compound, symmetry, method, result
Fe6CoGe, R-3m, r2SCAN, K0 169 GPa
Ag4SiO4, P42/n, r2SCAN, ⟨q_Bader⟩(Ag) 0.58 e; ⟨q_Bader⟩(Si) 3.30 e; ⟨q_Bader⟩(O) -1.41 e
orthorhombic As2 Ba1 In1 K2, Pmc2_1, r²SCAN+rVV10, K 3p orbital occupancy per atom 6.0; occupied K 3p band center relative to the Fermi level -15.66 eV; Ba 5p orbital occupancy per atom 6.0; occupied Ba 5p band center relative to the Fermi level -13.77 eV; In 5s orbital occupancy per atom 1.3; occupied In 5s band center relative to the Fermi level -5.65 eV
tetragonal Pd4 Sb4 Ti2 Zr1, I-42m, r2SCAN, ΔE(VB1–VB2) 0.00 eV
orthorhombic Cl8 Na3 Os1, C222, r²SCAN+rVV10, density of states effective mass for electrons 7.5 m_e; effective density of states in the conduction band at room temperature 5.2e+20 cm^-3; separation between the lowest conduction band and the next one of the same spin 0.00 eV; effective hole mass 2.5 m_e; effective hole mass for density of states calculations 9.1 m_e; effective density of states in the valence band at room temperature 6.9e+20 cm^-3
orthorhombic Al2 Au5 Ca1, Immm, r2SCAN, ρλ along the worst axis 16.2 ×10⁻¹⁶ Ω m²
cubic Co4 Hf1 Y1, F-43m, r2SCAN, Curie transition temperature 508 K; magnetic transition temperature from mean-field theory (MFT) 820 K; TCW 820 K; width of the magnon spectrum 626 meV
triclinic C4H3BrO4, P-1, r²SCAN+rVV10 shifted to the HSE06 gap, refractive index n at 41° from [010] (λ = 589 nm) 1.53; principal index of refraction at λ = 589 nm with vibration direction 26° from c 1.85; refractive index n at 56° from [010] (λ = 589 nm) 2.02
Zn2Ga5Al2, P-1, r2SCAN, volume-normalised absorption cross-section of a small spherical particle in water over 400–700 nm 4.3 μm²/μm³; volume-normalised absorption cross-section of a small spherical particle in water over 700–1350 nm 1.4 μm²/μm³
orthorhombic Ir1 Mo2 Pt1, Pmm2, r2SCAN, interband imaginary permittivity ε″ at 0.5 eV 47; interband imaginary permittivity ε″ at 0.75 eV 48; interband imaginary permittivity ε″ at 1 eV 39; interband imaginary permittivity ε″ at 1.25 eV 33; interband imaginary permittivity ε″ at 1.5 eV 30; interband imaginary permittivity ε″ at 2 eV 30
orthorhombic Au3 Pd1 Zn4, Pmma, r2SCAN, Pd-4d N(EF) per eV per Pd atom 0.20; Au-5d N(EF) per eV per Au atom 0.061; Zn-3d N(EF) per eV per Zn atom 0.006
orthorhombic Ba1 Cu1 Lu1 Se1 Te2, Cmcm, r²SCAN + SOC, r²SCAN energy gap with spin-orbit interaction 0.68 eV
orthorhombic Ca2 Na1 O4 Rh1, Cmmm, r2SCAN, magnitude of the Ca quadrupole coupling constant 2.78 MHz; highest ν_NQR(Ca) 0.547 MHz; main component Vzz of the EFG tensor at Rh -3.11 ×10²¹ V/m²; asymmetry parameter of the electric field gradient at Rh 0.52
triclinic C6H7IN2S, P-1, r²SCAN+rVV10, ⟨q_Bader⟩(C) 0.23 e; ⟨q_Bader⟩(H) 0.28 e; ⟨q_Bader⟩(N) -1.33 e; ⟨q_Bader⟩(S) 0.00 e; ⟨q_Bader⟩(I) -0.69 e
triclinic C7H6N6O6, P-1, r²SCAN+rVV10, electron effective mass at 9° from the a axis 4.8 m_e; electron effective mass in a direction tilted 14 degrees from the c axis 11 m_e
tetragonal Fe1 Ir4 La2 P3, P-4m2, r2SCAN, magnitude of the Fe spin magnetic moment with spin-orbit coupling 2.81 μ_B